At the r²SCAN + defect scattering theory level, a Sb substitutional on Cu in CuAl$_{2}$ [I4/mcm] (remark: not checked against measurements) shows an isotropic average of the dilute-limit defect resistivity per at.% of 4.47 μΩ cm per at.%, an a-axis residual resistivity per atomic percent in the dilute limit of 4.76 μΩ cm per at.% and a dilute-limit defect resistivity per at.% for current along c of 3.90 μΩ cm per at.%.

According to LAK + defect scattering theory, the C interstitial in RuAl [Pm$\bar{3}$m] (remark: not checked against measurements) has a dρ_0/dc (c → 0) of 3.71 μΩ cm per at.%.